First-principles data

[DD-r²SCANH with spin-orbit coupling] scheelite-type lead molybdenum oxide: DD-r2SCANH minimum direct gap minus fundamental gap = 0.14 eV
[phonons at Γ and the response to a field (r²SCAN)] Li2MgSiS4 (#31): εs (AMSET input) = 6.4, effective energy of the polar optical phonons = 52 meV
[r2SCAN] SrAgP (#194): mass per unit volume = 5.38 g/cm^3, energy above the convex hull of competing phases = -56 meV atom⁻¹, cohesive energy of the solid = 3.57 eV per atom
[HSE06] α-caesium lead triiodide: calculated minimum direct band gap = 1.76 eV
[r2SCAN] antifluorite dilithium telluride: mass per unit volume = 3.40 g/cm^3, energy above the convex hull of competing phases = -254 meV atom⁻¹, cohesive energy of the solid = 3.00 eV per atom; vs lab value: density = 3.39 g/cm³ (fluorite, X-ray), cohesive energy = 2.97 eV per atom (heats of formation)
[PET-OMat] ZrAs (Fm-3m): isochoric thermal pressure coefficient γV (ML potential, 300 K) = 4.97 MPa/K
[r2SCAN] Mg3Zn (P63/mmc): volume per atom = 20 Å3/atom
[PBEsol] Heusler Ni2HfAl (#225): net spin moment = 0.0 μ_B/atom